formula & space group & system & theory & result \\
\hline
Pd$_{0.5}$Ni$_{0.5}$Si & Pnma, #62 & random alloy & r2SCAN meta-GGA & mixing energy 34.9 meV/atom; interaction parameter 0.279 eV per shared site; density 6.86 g/cm³; volume above Vegard's law 0.9 % \\
CuIn0.75Ga0.25Se2 & I-42d & random alloy & r2SCAN meta-GGA & mixing energy 3.7 meV/atom; interaction parameter 0.080 eV per shared site; density 5.66 g/cm³; volume above Vegard's law 0.0 % \\
WTe$_{0.273}$S$_{1.727}$ & R3m, #160 & random alloy & r²SCAN+rVV10 & mixing energy 17.5 meV/atom; interaction parameter 0.223 eV per shared site; density 7.75 g/cm³; volume above Vegard's law 2.7 % \\
Zn$_{0.133}$Ge$_{0.867}$Te & R3m, #160 & random alloy & r²SCAN+rVV10 & mixing energy 3.8 meV/atom; interaction parameter 0.066 eV per shared site; density 6.07 g/cm³; volume above Vegard's law -1.1 % \\
CaAl$_{0.5}$Cr$_{1.5}$O$_4$ & Pnma, #62 & random alloy & r²SCAN+U & mixing energy 2.2 meV/atom; interaction parameter 0.040 eV per shared site; density 4.62 g/cm³; volume above Vegard's law 0.1 % \\
Al0.633Rh0.367P & F-43m & random alloy & r2SCAN meta-GGA & mixing energy 163.1 meV/atom; interaction parameter 1.405 eV per shared site; density 3.67 g/cm³; volume above Vegard's law -0.2 % \\
GdGa$_{0.875}$Al$_{0.125}$O$_3$ & Pnma, #62 & random alloy & r2SCAN meta-GGA & mixing energy 2.7 meV/atom; interaction parameter 0.123 eV per shared site; net spin moment 0.00 μB/atom; density 8.05 g/cm³; volume above Vegard's law 0.1 % \\
Sb$_{0.267}$Al$_{3.733}$C$_3$ & R$\bar{3}$m, #166 & random alloy & r2SCAN meta-GGA & mixing energy 64.2 meV/atom; interaction parameter 1.806 eV per shared site; density 3.37 g/cm³; volume above Vegard's law -0.3 % \\
Cu2CdSi0.375Ge0.625S4 & Pmn21 & random alloy & r2SCAN meta-GGA & mixing energy 0.8 meV/atom; interaction parameter 0.026 eV per shared site; density 4.50 g/cm³; volume above Vegard's law 0.0 % \\
Zn$_{0.9}$Cd$_{0.1}$SnAs$_2$ & I$\bar{4}$2d, #122 & random alloy & r²SCAN+rVV10 & mixing energy 2.5 meV/atom; interaction parameter 0.111 eV per shared site; density 5.57 g/cm³; volume above Vegard's law 0.0 % \\
NiCoGeO$_4$ & Fd$\bar{3}$m, #227 & random alloy & r²SCAN+U & mixing energy 1.6 meV/atom; interaction parameter 0.022 eV per shared site; net spin moment 0.00 μB/atom; density 5.93 g/cm³; volume above Vegard's law 0.0 % \\
Nb$_{2.25}$Ta$_{0.75}$Sn & Pm$\bar{3}$n, #223 & random alloy & r2SCAN meta-GGA & mixing energy 0.1 meV/atom; interaction parameter 0.001 eV per shared site; net spin moment 0.00 μB/atom; density 10.33 g/cm³; volume above Vegard's law 0.0 % \\